{"formula": "cubic GaSb", "case": "Cu_i defect, charge +1", "xc": "GGA-PBEsol", "remark": "the host's gap nearly or wholly closes in this functional", "on-site force constant of Cu along the softest direction [eV/Å²]": 0.8, "middle eigenvalue of the on-site force-constant matrix of Cu [eV/Å²]": 4.4, "on-site force constant of Cu along the stiffest direction [eV/Å²]": 4.4}